DFT results

Calculations on orthorhombic Sr3Fe2O5 (Immm) with r²SCAN+U yield a density of 5.18 g/cm³ and an energy above competing phases of 15 meV/atom.
Calculations on monoclinic InGa2Sb3 (Cc) with HSE yield a calculated least direct gap of 0.65 eV.